Simulation summary

Q: What does SCAN give for trigonal AgAlSe2(11-20) (P3m1, trigonal) (film thickness 7.4 Å) (remark: doubtful: it includes the strain energy of another functional's geometry)?
A: The surface formation energy is 0.00 J m-2.

Task: estimate the r²SCAN result for orthorhombic GaAl2P3(110) (C2221, orthorhombic) (film thickness 10.4 Å).
Answer: surface formation energy 1.68 J m-2

Q: What does N12 give for the (001) surface of wolframite-type InVO4 (P2/c) (4.9 Å film) (remark: doubtful: it includes the strain energy of another functional's geometry)?
A: The surface formation energy is 0.52 J m-2.

Q: What does SevenNet-0 (machine-learned potential) give for hexagonal LaSF(11-20) (P-6m2, hexagonal) (film thickness 4.1 Å)?
A: The surface formation energy is 0.49 J m-2.

Q: What does MACE-MPA-0 (machine-learned potential) give for the (010) surface of FeNi5 (Cmmm) (20.8 Å film)?
A: The surface formation energy is 2.35 J m-2.

Task: estimate the r²SCAN result for tetragonal TaAuAg(110) (P4/nmm, tetragonal) (film thickness 4.0 Å).
Answer: surface formation energy 1.64 J m-2

Q: What does r2SCAN+rVV10 give for hexagonal Ca6NiAs2(10-10) (P-62m, hexagonal) (film thickness 20.4 Å) (remark: doubtful: it includes the strain energy of another functional's geometry)?
A: The surface formation energy is 0.59 J m-2.

Q: What does GGA-PBEsol give for trigonal LaSc2NO2(11-20) (P-3m1, trigonal) (film thickness 4.8 Å)?
A: The surface formation energy is 2.08 J m-2.

Q: What does HSE give for the (100) surface of Nb2PdSi2 (P4/mbm) (12.8 Å film) (remark: doubtful: it includes the strain energy of another functional's geometry)?
A: The surface formation energy is 2.54 J m-2.

Task: estimate the r2SCAN+SOC result for cubic ScZrIrAg(110) (F-43m, cubic) (film thickness 9.3 Å).
Answer: surface formation energy 1.37 J m-2

Task: estimate the r²SCAN result for the (001) surface of TiV3 (Cmcm) (10.5 Å film).
Answer: surface formation energy 2.33 J m-2

Q: What does r2SCAN+D3(BJ)-ATM+SOC give for the (010) surface of TaRh2 (Cmcm) (11.9 Å film)?
A: The surface formation energy is 3.03 J m-2.

Task: estimate the r²SCAN result for trigonal LaGa2Ge2(11-20) (P-3m1, trigonal) (film thickness 8.8 Å).
Answer: surface formation energy 0.83 J m-2

Task: estimate the r²SCAN result for tetragonal VNi2Al(110) (P4/mmm, tetragonal) (film thickness 7.5 Å) (remark: doubtful: it includes the strain energy of another functional's geometry).
Answer: surface formation energy 2.17 J m-2

Q: What does rev-vdW-DF2 give for tetragonal Pt3Cu2(110) (P4/m, tetragonal) (film thickness 17.2 Å) (remark: doubtful: it includes the strain energy of another functional's geometry)?
A: The surface formation energy is 2.20 J m-2.

Q: What does PET-OMat-S (machine-learned potential) give for trigonal Rb2NaRhCl6(10-10) (P-3m1, trigonal) (film thickness 6.0 Å)?
A: The surface formation energy is 0.08 J m-2.

Q: What does r2SCAN+SOC give for tetragonal Ti3MoRu2(101) (P4/mmm, tetragonal) (film thickness 11.6 Å)?
A: The surface formation energy is 2.82 J m-2.

Q: What does r²SCAN give for orthorhombic RbCuO2(100) (Cmcm, orthorhombic) (film thickness 7.3 Å)?
A: The surface formation energy is 0.28 J m-2.

Q: What does DFT-LDA give for tetragonal TaPd2Cu(110) (P4/mmm, tetragonal) (film thickness 10.0 Å) (remark: doubtful: it includes the strain energy of another functional's geometry)?
A: The surface formation energy is 2.32 J m-2.

Task: estimate the GGA-PBEsol result for monoclinic ordered Mg0.5Cd0.25Zn0.25S(010) (Cm, monoclinic) (film thickness 6.0 Å).
Answer: surface formation energy 0.53 J m-2

Q: What does PET-OMat-S (machine-learned potential) give for orthorhombic TiCoNi2Al2(010) (Cmmm, orthorhombic) (film thickness 6.2 Å)?
A: The surface formation energy is 1.40 J m-2.

Task: estimate the vdW-DF-cx result for monoclinic Ta4WC5(100) (C2/m, monoclinic) (film thickness 13.5 Å) (remark: doubtful: it includes the strain energy of another functional's geometry).
Answer: surface formation energy 3.72 J m-2

Task: estimate the DFT-LDA result for monoclinic SrBiO2Br(110) (P21/m, monoclinic) (film thickness 10.8 Å) (remark: doubtful: it includes the strain energy of another functional's geometry).
Answer: surface formation energy 0.52 J m-2

Q: What does PBEsol+D3(BJ) give for orthorhombic Ag2GeTe3(010) (Cmc21, orthorhombic) (film thickness 7.6 Å) (remark: doubtful: it includes the strain energy of another functional's geometry)?
A: The surface formation energy is 0.42 J m-2.

Q: What does GGA-PBEsol give for the (110) surface of NbV4Pt5 (P4/mmm) (7.6 Å film)?
A: The surface formation energy is 2.91 J m-2.

Task: estimate the DFT-LDA result for trigonal SrMgZn2Ge2(11-20) (P-3m1, trigonal) (film thickness 10.7 Å) (remark: doubtful: it includes the strain energy of another functional's geometry).
Answer: surface formation energy 0.95 J m-2

Task: estimate the DFT-LDA result for monoclinic In2Au2Sn(010) (P21/m, monoclinic) (film thickness 9.4 Å) (remark: doubtful: it includes the strain energy of another functional's geometry).
Answer: surface formation energy 0.88 J m-2

Q: What does PET-OMat-S (machine-learned potential) give for the (010) surface of CoNiB (Fdd2) (4.6 Å film)?
A: The surface formation energy is 2.31 J m-2.

Q: What does PET-OMat-S (machine-learned potential) give for hexagonal Mg2Rh(10-10) (P-62m, hexagonal) (film thickness 6.5 Å)?
A: The surface formation energy is 1.17 J m-2.

Q: What does r²SCAN give for the (11-20) surface of ScAuIn (P-6m2) (4.7 Å film)?
A: The surface formation energy is 1.09 J m-2.

Q: What does GGA-PBEsol give for rhombohedral ordered Cd0.8Zn0.2Se0.2Te0.8(11-20) (R3m, rhombohedral) (film thickness 4.5 Å)?
A: The surface formation energy is 0.23 J m-2.

Q: What does r²SCAN give for the (11-20) surface of CaZnGe (P63/mmc) (6.4 Å film)?
A: The surface formation energy is 1.21 J m-2.